DFT results

## KBa4Sb3O (I4/mcm)
r2SCAN with spin–orbit coupling results
remark: The undoped crystal's own electrons and holes change the coefficient by 10 μV/K or more up to 10¹⁸ per cm³ at 900 K, and the second set's often at heavier doping and lower temperature too. Those values hang on the gap, and on giving electrons and holes the same relaxation time. r2SCAN usually makes a gap too narrow. HSE06 gives these bands a gap of 1.59 eV
intrinsic thermopower at 600 K: -769 μV/K
intrinsic thermopower at 900 K: -566 μV/K

## NbNiAs (Pnma)
r2SCAN with spin–orbit coupling results
remark: The undoped crystal's own electrons and holes change the coefficient by 10 μV/K or more up to 10²¹ per cm³ at 300 K, up to 10²¹ at 600 K and up to 10²¹ at 900 K, and the second set's often at heavier doping and lower temperature too. Those values, of which some even have their sign reversed, hang on the overlap, and on giving electrons and holes the same relaxation time. r2SCAN can close a real gap. HSE06 gives these bands no gap
Seebeck coefficient along a at zero doping and T = 300 K: 10 μV/K
Seebeck coefficient along a at zero doping and T = 600 K: 1 μV/K
Seebeck coefficient along a at zero doping and T = 900 K: -4 μV/K
intrinsic b-axis thermopower at 300 K: 3 μV/K
intrinsic b-axis thermopower at 600 K: -13 μV/K
intrinsic b-axis thermopower at 900 K: -20 μV/K

## tungstia (Pbcm)
r2SCAN with spin–orbit coupling results
intrinsic thermopower at 900 K: -573 μV/K

## OsAl₂ (I4/mmm)
r2SCAN with spin–orbit coupling results
remark: The undoped crystal's own electrons and holes change the coefficient by 10 μV/K or more up to 10¹⁸ per cm³ at 600 K and up to 10¹⁹ at 900 K, and the second set's often at heavier doping and lower temperature too. Those values hang on the gap, and on giving electrons and holes the same relaxation time. HSE06 gives these bands a gap of 1.05 eV
intrinsic thermopower at 300 K: 430 μV/K
intrinsic thermopower at 600 K: 231 μV/K
intrinsic thermopower at 900 K: 167 μV/K

## BaSrZnP₂ (Cmc2₁)
r2SCAN with spin–orbit coupling results
remark: The undoped crystal's own electrons and holes change the coefficient by 10 μV/K or more up to 10¹⁸ per cm³ at 900 K, and the second set's often at heavier doping and lower temperature too. Those values hang on the gap, and on giving electrons and holes the same relaxation time. r2SCAN usually makes a gap too narrow. HSE06 gives these bands a gap of 1.28 eV
intrinsic thermopower at 600 K: -206 μV/K
intrinsic thermopower at 900 K: -173 μV/K

## CuHg2GaS4 (I-4)
r2SCAN with spin–orbit coupling results
remark: The undoped crystal's own electrons and holes change the coefficient by 10 μV/K or more up to 10¹⁸ per cm³ at 300 K, up to 10²⁰ at 600 K and up to 10²⁰ at 900 K, and the second set's often at heavier doping and lower temperature too. Those values, of which some even have their sign reversed, hang on the gap, and on giving electrons and holes the same relaxation time. r2SCAN usually makes a gap too narrow. HSE06 gives these bands a gap of 0.97 eV
intrinsic thermopower at 300 K: -215 μV/K
intrinsic thermopower at 600 K: -116 μV/K
intrinsic thermopower at 900 K: -92 μV/K

## NbSeBr₃ (P2/c)
r2SCAN with spin–orbit coupling results
remark: The undoped crystal's own electrons and holes change the coefficient by 10 μV/K or more up to 10¹⁹ per cm³ at 900 K, and the second set's often at heavier doping and lower temperature too. Those values hang on the gap, and on giving electrons and holes the same relaxation time. r2SCAN usually makes a gap too narrow. HSE06 gives these bands a gap of 1.68 eV
intrinsic thermopower at 600 K: -173 μV/K
intrinsic thermopower at 900 K: -152 μV/K

## Rb2PtTe2 (Immm)
HSE06 with spin–orbit coupling results
Seebeck coefficient along a at zero doping and T = 900 K: -532 μV/K
intrinsic b-axis thermopower at 900 K: -185 μV/K
intrinsic Seebeck coefficient along the c axis at 900 K: -121 μV/K

## Y₃In₃TiS₈ (R3̄m)
HSE06 with spin–orbit coupling results
intrinsic thermopower at 300 K: 217 μV/K
intrinsic thermopower at 600 K: 154 μV/K
intrinsic thermopower at 900 K: 137 μV/K

## BaAgAuSe2 (Cmme)
r2SCAN with spin–orbit coupling results
remark: The undoped crystal's own electrons and holes change the coefficient by 10 μV/K or more up to 10¹⁸ per cm³ at 900 K, and the second set's often at heavier doping and lower temperature too. Those values hang on the gap, and on giving electrons and holes the same relaxation time. r2SCAN usually makes a gap too narrow. HSE06 gives these bands a gap of 1.26 eV
Seebeck coefficient along a at zero doping and T = 600 K: 513 μV/K
Seebeck coefficient along a at zero doping and T = 900 K: 366 μV/K
intrinsic b-axis thermopower at 600 K: -351 μV/K
intrinsic b-axis thermopower at 900 K: -294 μV/K
intrinsic Seebeck coefficient along the c axis at 600 K: -531 μV/K
intrinsic Seebeck coefficient along the c axis at 900 K: -423 μV/K

## Ag3PSe4 (I-42m)
r2SCAN with spin–orbit coupling results
remark: The undoped crystal's own electrons and holes change the coefficient by 10 μV/K or more up to 10¹⁸ per cm³ at 600 K and up to 10¹⁹ at 900 K, and the second set's often at heavier doping and lower temperature too. Those values, of which some even have their sign reversed, hang on the gap, and on giving electrons and holes the same relaxation time. r2SCAN usually makes a gap too narrow. HSE06 gives these bands a gap of 1.29 eV
intrinsic thermopower at 600 K: -356 μV/K
intrinsic thermopower at 900 K: -230 μV/K

## Ag2InBSe4 (I-4)
HSE06 with spin–orbit coupling results
Seebeck coefficient along a at zero doping and T = 900 K: -564 μV/K
intrinsic Seebeck coefficient along the c axis at 900 K: -711 μV/K

## ordered RuAs₁.₅P₀.₅ (Pm)
r2SCAN with spin–orbit coupling results
remark: The undoped crystal's own electrons and holes change the coefficient by 10 μV/K or more up to 10¹⁸ per cm³ at 600 K and up to 10²⁰ at 900 K, and the second set's often at heavier doping and lower temperature too. Those values hang on the gap, and on giving electrons and holes the same relaxation time. r2SCAN usually makes a gap too narrow. HSE06 gives these bands a gap of 0.84 eV
intrinsic thermopower at 300 K: 329 μV/K
intrinsic thermopower at 600 K: 115 μV/K
intrinsic thermopower at 900 K: 33 μV/K

## Cu₃TaTeSe₂S (Cm)
r2SCAN with spin–orbit coupling results
intrinsic thermopower at 900 K: 225 μV/K

## Ag2CdGeO4 (I-4)
r2SCAN with spin–orbit coupling results
remark: The undoped crystal's own electrons and holes change the coefficient by 10 μV/K or more up to 10²⁰ per cm³ at 300 K, up to 10²⁰ at 600 K and up to 10²¹ at 900 K, and the second set's often at heavier doping and lower temperature too. Those values, of which some even have their sign reversed, hang on the overlap, and on giving electrons and holes the same relaxation time. r2SCAN can close a real gap. HSE06 gives these bands a gap of 0.83 eV
Seebeck coefficient along a at zero doping and T = 300 K: -5 μV/K
Seebeck coefficient along a at zero doping and T = 600 K: -25 μV/K
Seebeck coefficient along a at zero doping and T = 900 K: -43 μV/K
intrinsic Seebeck coefficient along the c axis at 300 K: -57 μV/K
intrinsic Seebeck coefficient along the c axis at 600 K: -82 μV/K
intrinsic Seebeck coefficient along the c axis at 900 K: -93 μV/K

## RuSbAs (Pmn21)
r2SCAN with spin–orbit coupling results
remark: The undoped crystal's own electrons and holes change the coefficient by 10 μV/K or more up to 10¹⁹ per cm³ at 600 K and up to 10²⁰ at 900 K, and the second set's often at heavier doping and lower temperature too. Those values hang on the gap, and on giving electrons and holes the same relaxation time. r2SCAN usually makes a gap too narrow. HSE06 gives these bands a gap of 0.72 eV
Seebeck coefficient along a at zero doping and T = 300 K: 126 μV/K
Seebeck coefficient along a at zero doping and T = 600 K: 33 μV/K
Seebeck coefficient along a at zero doping and T = 900 K: -22 μV/K
intrinsic b-axis thermopower at 300 K: -67 μV/K
intrinsic b-axis thermopower at 600 K: -21 μV/K
intrinsic b-axis thermopower at 900 K: -19 μV/K

## CaCuScSeS₂ (Cmcm)
r2SCAN with spin–orbit coupling results
remark: The undoped crystal's own electrons and holes change the coefficient by 10 μV/K or more up to 10¹⁸ per cm³ at 900 K, and the second set's often at heavier doping and lower temperature too. Those values hang on the gap, and on giving electrons and holes the same relaxation time. r2SCAN usually makes a gap too narrow. HSE06 gives these bands a gap of 1.64 eV
Seebeck coefficient along a at zero doping and T = 600 K: -99 μV/K
Seebeck coefficient along a at zero doping and T = 900 K: -110 μV/K
intrinsic b-axis thermopower at 600 K: -666 μV/K
intrinsic b-axis thermopower at 900 K: -454 μV/K
intrinsic Seebeck coefficient along the c axis at 600 K: 458 μV/K
intrinsic Seebeck coefficient along the c axis at 900 K: 377 μV/K

## Ag₂HgSiS₄ (Pmn2₁)
HSE06 with spin–orbit coupling results
Seebeck coefficient along a at zero doping and T = 900 K: -476 μV/K
intrinsic b-axis thermopower at 900 K: -720 μV/K
intrinsic Seebeck coefficient along the c axis at 900 K: -784 μV/K

## rhombohedral diarsenic tritelluride
HSE06 with spin–orbit coupling results
Seebeck coefficient along a at zero doping and T = 300 K: -234 μV/K
Seebeck coefficient along a at zero doping and T = 600 K: -140 μV/K
Seebeck coefficient along a at zero doping and T = 900 K: -110 μV/K
intrinsic Seebeck coefficient along the c axis at 300 K: 120 μV/K
intrinsic Seebeck coefficient along the c axis at 600 K: 85 μV/K
intrinsic Seebeck coefficient along the c axis at 900 K: 34 μV/K

## wurtzite GaP (P63mc)
r2SCAN with spin–orbit coupling results
intrinsic thermopower at 900 K: -426 μV/K

## LaOSe (Cmce)
r2SCAN with spin–orbit coupling results
remark: The undoped crystal's own electrons and holes change the coefficient by 10 μV/K or more up to 10¹⁹ per cm³ at 900 K, and the second set's often at heavier doping and lower temperature too. Those values hang on the gap, and on giving electrons and holes the same relaxation time. r2SCAN usually makes a gap too narrow. HSE06 gives these bands a gap of 1.38 eV
Seebeck coefficient along a at zero doping and T = 600 K: -365 μV/K
Seebeck coefficient along a at zero doping and T = 900 K: -219 μV/K
intrinsic b-axis thermopower at 600 K: -122 μV/K
intrinsic b-axis thermopower at 900 K: -99 μV/K
intrinsic Seebeck coefficient along the c axis at 600 K: -140 μV/K
intrinsic Seebeck coefficient along the c axis at 900 K: -113 μV/K

## CuNbS₃ (Pnma)
r2SCAN with spin–orbit coupling results
remark: The undoped crystal's own electrons and holes change the coefficient by 10 μV/K or more up to 10¹⁹ per cm³ at 600 K and up to 10²⁰ at 900 K, and the second set's often at heavier doping and lower temperature too. Those values hang on the gap, and on giving electrons and holes the same relaxation time. r2SCAN usually makes a gap too narrow. HSE06 gives these bands a gap of 1.01 eV
Seebeck coefficient along a at zero doping and T = 300 K: 507 μV/K
Seebeck coefficient along a at zero doping and T = 600 K: 324 μV/K
Seebeck coefficient along a at zero doping and T = 900 K: 250 μV/K
intrinsic b-axis thermopower at 300 K: -142 μV/K
intrinsic b-axis thermopower at 600 K: -91 μV/K
intrinsic b-axis thermopower at 900 K: -68 μV/K

## HoCuPb (P63mc)
r2SCAN with spin–orbit coupling results
remark: The undoped crystal's own electrons and holes change the coefficient by 10 μV/K or more up to 10²⁰ per cm³ at 300 K, up to 10²⁰ at 600 K and up to 10²¹ at 900 K, and the second set's often at heavier doping and lower temperature too. Those values, of which some even have their sign reversed, hang on the overlap, and on giving electrons and holes the same relaxation time. r2SCAN can close a real gap. In the DFT code and without spin-orbit coupling, HSE06 gives these bands no gap
Seebeck coefficient along a at zero doping and T = 300 K: -14 μV/K
Seebeck coefficient along a at zero doping and T = 600 K: -26 μV/K
Seebeck coefficient along a at zero doping and T = 900 K: -33 μV/K
intrinsic Seebeck coefficient along the c axis at 300 K: -18 μV/K
intrinsic Seebeck coefficient along the c axis at 600 K: -31 μV/K
intrinsic Seebeck coefficient along the c axis at 900 K: -37 μV/K

## Sr2Ca2BiSbO (I4mm)
HSE06 with spin–orbit coupling results
intrinsic thermopower at 600 K: -107 μV/K
intrinsic thermopower at 900 K: -81 μV/K

## molybdenum dinitride (P6₃/mmc)
r2SCAN with spin–orbit coupling results
remark: The undoped crystal's own electrons and holes change the coefficient by 10 μV/K or more up to 10¹⁸ per cm³ at 900 K, and the second set's often at heavier doping and lower temperature too. Those values hang on the gap, and on giving electrons and holes the same relaxation time. r2SCAN usually makes a gap too narrow. HSE06 gives these bands a gap of 1.50 eV
Seebeck coefficient along a at zero doping and T = 600 K: 461 μV/K
Seebeck coefficient along a at zero doping and T = 900 K: 237 μV/K
intrinsic Seebeck coefficient along the c axis at 600 K: 278 μV/K
intrinsic Seebeck coefficient along the c axis at 900 K: 221 μV/K

## Bi3AsSe3 (P21/m)
r2SCAN with spin–orbit coupling results
remark: The undoped crystal's own electrons and holes change the coefficient by 10 μV/K or more up to 10¹⁹ per cm³ at 300 K, up to 10²⁰ at 600 K and up to 10²⁰ at 900 K, and the second set's often at heavier doping and lower temperature too. Those values, of which some even have their sign reversed, hang on the gap, and on giving electrons and holes the same relaxation time. r2SCAN usually makes a gap too narrow. HSE06 gives these bands a gap of 0.04 eV
undoped Seebeck coefficient along the third-best conducting direction at 300 K: -126 μV/K
undoped Seebeck coefficient along the third-best conducting direction at 600 K: 84 μV/K
undoped Seebeck coefficient along the third-best conducting direction at 900 K: 77 μV/K

## Ca2In2S5 (P-3m1)
HSE06 with spin–orbit coupling results
Seebeck coefficient along a at zero doping and T = 900 K: -602 μV/K
intrinsic Seebeck coefficient along the c axis at 900 K: -944 μV/K

## CuGa₃As₂Te₂ (P4̄m2)
r2SCAN with spin–orbit coupling results
remark: The undoped crystal's own electrons and holes change the coefficient by 10 μV/K or more up to 10¹⁹ per cm³ at 600 K and up to 10¹⁹ at 900 K, and the second set's often at heavier doping and lower temperature too. Those values, of which some even have their sign reversed, hang on the gap, and on giving electrons and holes the same relaxation time. r2SCAN usually makes a gap too narrow. HSE06 gives these bands a gap of 0.80 eV
Seebeck coefficient along a at zero doping and T = 300 K: -303 μV/K
Seebeck coefficient along a at zero doping and T = 600 K: -189 μV/K
Seebeck coefficient along a at zero doping and T = 900 K: -144 μV/K
intrinsic Seebeck coefficient along the c axis at 300 K: -461 μV/K
intrinsic Seebeck coefficient along the c axis at 600 K: -288 μV/K
intrinsic Seebeck coefficient along the c axis at 900 K: -251 μV/K

## Li4SrP2 (R-3m)
HSE06 with spin–orbit coupling results
intrinsic thermopower at 900 K: -215 μV/K

## Mg2HgTe3 (Cc)
HSE06 with spin–orbit coupling results
intrinsic thermopower at 900 K: -611 μV/K

## Bi₂SeS₂ (Immm)
r2SCAN with spin–orbit coupling results
remark: The undoped crystal's own electrons and holes change the coefficient by 10 μV/K or more up to 10¹⁹ per cm³ at 600 K and up to 10²⁰ at 900 K, and the second set's often at heavier doping and lower temperature too. Those values, of which some even have their sign reversed, hang on the gap, and on giving electrons and holes the same relaxation time. r2SCAN usually makes a gap too narrow. HSE06 gives these bands a gap of 0.41 eV
Seebeck coefficient along a at zero doping and T = 300 K: -262 μV/K
Seebeck coefficient along a at zero doping and T = 600 K: -263 μV/K
Seebeck coefficient along a at zero doping and T = 900 K: -217 μV/K
intrinsic b-axis thermopower at 300 K: 89 μV/K
intrinsic b-axis thermopower at 600 K: 75 μV/K
intrinsic b-axis thermopower at 900 K: 41 μV/K

## Ag2HgSiSe2S2 (C2)
r2SCAN with spin–orbit coupling results
remark: The undoped crystal's own electrons and holes change the coefficient by 10 μV/K or more up to 10¹⁸ per cm³ at 600 K and up to 10¹⁹ at 900 K, and the second set's often at heavier doping and lower temperature too. Those values, of which some even have their sign reversed, hang on the gap, and on giving electrons and holes the same relaxation time. r2SCAN usually makes a gap too narrow. HSE06 gives these bands a gap of 1.25 eV
intrinsic thermopower at 600 K: -369 μV/K
intrinsic thermopower at 900 K: -261 μV/K